| Compound | Space group | Theory | Wavenumber ν̃ of the most intense IR line [cm-1] | Infrared intensity IIR of the strongest IR-active phonon [km/mol] | Combined IR intensity of all vibrational modes [km/mol] | Highest polar LO phonon frequency [cm-1] |
|---|---|---|---|---|---|---|
| AgBi₂Se₃F | P2₁/m | r²SCAN | 67 | 634 | 3938 | 260 |
| Sr₃GaRhO₆ | R3̄c | r²SCAN | 570 | 1430 | 6261 | 640 |
| K₂MnS₂ | Ibam | r2SCAN+rVV10 and HSE06 | 257 | 333 | 955 | 330 |
| Ca₂InRuO₆ | P2₁/c | r2SCAN and HSE06 | 548 | 1659 | 11382 | 737 |
| Bi2O3 | P-421c | r²SCAN | 271 | 730 | 5345 | 646 |
| MnPtTeO₆ | P3̄1c | r2SCAN+U and HSE06 | 521 | 2988 | 5003 | 684 |
| BaNi₃FeO₈ | C2/m | r2SCAN+U and PBEsol+U | 543 | 1994 | 7132 | 654 |
| cinnabar-type mercury monoxide | - | r2SCAN+rVV10 and r2SCAN | 565 | 374 | 824 | 641 |